With PBEsol + non-self-consistent spin-orbit coupling on rescaled r2SCAN geometries, we obtain for a free-standing 0.69 nm thick (100) film of NbAs (I41md) (4 atomic layers, with 2.4 Cl atoms/nm² adsorbed in an ordered layer on the top face, 300 K, current along [010]) (remark: not checked against measurements; a slightly lower magnetic state may exist; for the clean film: a slightly lower magnetic state may exist) a ballistic conductance normalised by that of the bare film for the same transport direction of 0.742.
Calculations on a free-standing 0.57 nm thick (001) film of tetragonal TaP (I4₁md, no. 109) (4 atomic layers, unlike faces with the top one Ta-terminated, with 9 O atoms/nm² adsorbed in an ordered layer on the top face, 300 K, current along the more conductive in-plane <100> axis) with PBEsol on rescaled r2SCAN geometries (remark: not checked against measurements; for the clean film: functionals differ widely on its moments) yield a ballistic conductance normalised by that of the bare film for the same transport direction of 0.863.
Calculations on a free-standing 0.71 nm thick (111) film of cubic Al₃Sc (Pm-3m, no. 221) (3 atomic layers, with 3.5 F atoms/nm² adsorbed in an ordered layer on the top face, 300 K, current along [1-21]) with DFT-r2SCAN (remark: not checked against measurements; for the clean film: very sensitive to the Fermi level) yield a ballistic conductance normalised by that of the bare film for the same transport direction of 1.04.